With DFT-r2SCAN, we obtain for GeRu2O6 [Cmmm] a theoretical density of 6.72 g/cm³, an energy relative to the most stable decomposition products of 43 meV atom⁻¹, a cohesive energy of the solid of 5.08 eV atom⁻¹ and a density of states at the Fermi energy of 0.22 per eV per atom.
With r2SCAN+rVV10, we obtain for triclinic ScAs<sub>3</sub>Se<sub>6</sub> [P-1] a theoretical density of 5.05 g/cm³, an energy relative to the most stable decomposition products of 13 meV atom⁻¹ and a cohesive energy of the solid of 3.54 eV atom⁻¹.
Calculations on monoclinic VCu<sub>4</sub>O<sub>4</sub> [P2<sub>1</sub>/c] with r2SCAN+U yield a calculated minimum direct energy gap of 0.78 eV.
With DFT-r2SCAN, we obtain for monoclinic ZrSrBaO<sub>4</sub> [C2/m] a theoretical density of 5.57 g/cm³, an energy relative to the most stable decomposition products of 47 meV atom⁻¹ and a cohesive energy of the solid of 6.36 eV atom⁻¹.
Calculations on trigonal GaRh<sub>4</sub>Fe<sub>7</sub> [P-3m1] with DFT-r2SCAN yield a bulk elastic modulus of 206 GPa.
With DFT-HSE06, we obtain for monoclinic chromium(II) sulfide [P2<sub>1</sub>/c] a calculated minimum direct energy gap of 2.09 eV.
Calculations on monoclinic MnBeF<sub>6</sub> [Cc] with r2SCAN+U yield a V/N of 11.1 Å^3/atom.
With r2SCAN+U, we obtain for MgMn3O4 [P63mc] a shear elastic modulus of 31 GPa and a Young's modulus E of 87 GPa.
With DFT-PBEsol, we obtain for CrTiNb8O7 [P4/mmm] a theoretical density of 7.45 g/cm³, an energy relative to the most stable decomposition products of 94 meV atom⁻¹ and a density of states at the Fermi energy of 0.61 per eV per atom.
Calculations on tetragonal NiMn<sub>3</sub> [P4/nmm] with DFT-r2SCAN yield a theoretical density of 6.88 g/cm³, an energy relative to the most stable decomposition products of -1 meV atom⁻¹, a cohesive energy of the solid of 3.73 eV atom⁻¹ and a density of states at the Fermi energy of 0.61 per eV per atom.
Calculations on NaFeCr4S8 [F-43m] (start: HSE06) with spin-polarised G0W0@HSE06 yield a HSE06+G0W0 offset of the lowest empty d level above the conduction band minimum of 0.00 eV.
Calculations on monoclinic CoK<sub>2</sub>O<sub>3</sub> [C2/m] with DFT-r2SCAN yield a calculated bandgap energy of 1.29 eV.
Calculations on rhombohedral RuTiO<sub>3</sub> [R3c] with r2SCAN+U yield a net magnetic moment μ of 0.00 Bohr magnetons per atom.
Calculations on triclinic MoVTi<sub>2</sub>Te<sub>5</sub> [P-1] with r2SCAN+rVV10 yield a formation energy of -0.56 eV atom⁻¹.
Calculations on orthorhombic MoPNSe<sub>3</sub> [Pmc2<sub>1</sub>] with r2SCAN+rVV10 yield a theoretical density of 4.68 g/cm³, an energy relative to the most stable decomposition products of 485 meV atom⁻¹, a cohesive energy of the solid of 3.77 eV atom⁻¹ and a density of states at the Fermi energy of 0.17 per eV per atom.
Calculations on orthorhombic Ca<sub>2</sub>Tl<sub>2</sub>O<sub>5</sub> [Cmc2<sub>1</sub>] with DFT-r2SCAN yield a shear elastic modulus of 40 GPa and a Young's modulus E of 107 GPa.